Formula; Space group; Theory; Result
Na4ScSbO6; C2; r2SCAN meta-GGA; "Na phonon band center 221 cm^-1; Sc phonon band center 286 cm^-1; Sb phonon band center 233 cm^-1; O phonon band center 425 cm^-1"
Ga4As3P; P-43m; r2SCAN meta-GGA; "Ga phonon band center 177 cm^-1; As phonon band center 191 cm^-1; P phonon band center 306 cm^-1"
AgMgAsO4; I-4; r2SCAN meta-GGA; "Ag phonon band center 74 cm^-1; Mg phonon band center 347 cm^-1; As phonon band center 322 cm^-1; O phonon band center 455 cm^-1"
6H-perovskite Ba3MgSb2O9; -; r2SCAN meta-GGA; "Ba phonon band center 99 cm^-1; Mg phonon band center 300 cm^-1; Sb phonon band center 244 cm^-1; O phonon band center 401 cm^-1"
Ba3CaPdO6; R-3c; r2SCAN meta-GGA; "Ba phonon band center 109 cm^-1; Ca phonon band center 252 cm^-1; Pd phonon band center 246 cm^-1; O phonon band center 362 cm^-1"
V7S8; P-1; r2SCAN meta-GGA; "V phonon band center 205 cm^-1; S phonon band center 279 cm^-1"
MnGeSe3; P21/m; r²SCAN+rVV10; "Mn phonon band center 192 cm^-1; Ge phonon band center 138 cm^-1; Se phonon band center 127 cm^-1"
Ga2V2O7; C2/c; r²SCAN+U; "Ga phonon band center 231 cm^-1; V phonon band center 346 cm^-1; O phonon band center 443 cm^-1"
C4H2O3; P212121; r²SCAN+rVV10; "C phonon band center 879 cm^-1; H phonon band center 1628 cm^-1; O phonon band center 509 cm^-1"
VSF3; P21/c; r²SCAN+U; "V phonon band center 289 cm^-1; S phonon band center 255 cm^-1; F phonon band center 288 cm^-1"
Cu(SCN)2; P-1; r²SCAN+rVV10; "Cu phonon band center 160 cm^-1; C phonon band center 750 cm^-1; N phonon band center 586 cm^-1; S phonon band center 249 cm^-1"
Y3VO6; R-3; r²SCAN+U; "Y phonon band center 199 cm^-1; V phonon band center 287 cm^-1; O phonon band center 401 cm^-1"